Calculated properties

| compound | space group | case | experimental value | theory | remark | calculated band gap Eg [eV] |
|---|---|---|---|---|---|---|
| Cu3Ag2Ge | R-3m, No. 166 | - | - | PBEsol | - | 0.00 |
| α-tin selenide | - | - | band gap 0.9 eV (Pnma, indirect) | HSE06 | - | 1.08 |
| ordered In0.6Al0.4P0.6As0.4 | R3m, No. 160 | at 1.5 GPa | - | PBE0 | - | 2.22 |
| Co2NiAl2 | R3m | - | - | r2SCAN+rVV10 | - | 0.00 |
| InTi7N2 | Fm-3m, No. 225 | - | - | r²SCAN | - | 0.00 |
| CuLaMgP2 | P3m1, No. 156 | on the lattice of MgYCuP2 | - | HSE06 | - | 0.87 |
| Ta3V | P4/mmm, No. 123 | - | - | MS2 | - | 0.00 |
| Cu2AgMo | Pmm2, No. 25 | - | - | mBEEF | - | 0.00 |
| Li2SiSSe2 | Imm2, No. 44 | on the lattice of Li2GeSSe2 | - | MS0 | - | 0.96 |
| AsH | Ama2 | - | - | HSE06+D3(BJ) | - | 0.85 |
| Cd5MgS6 | Cm, No. 8 | - | - | DD-RSH-CAM | - | 3.04 |
| ZnTe | F-43m | - | band gap 2.28 eV (zincblende, 300 K) | HSE06 | - | 2.24 |
| NbVC2 | I41/amd, No. 141 | on the lattice of TaNbC2 | - | r²SCAN | - | 0.00 |
| AlAgB4 | Immm, No. 71 | - | - | PBEsol | - | 0.00 |
| SnZrMg6 | Amm2, No. 38 | - | - | optB88-vdW | - | 0.00 |
| VTaTiC2 | C2, No. 5 | - | - | PBEsol | doubtful: it relaxed to a cell whose proportions differ from the given one's by over 8% | 0.00 |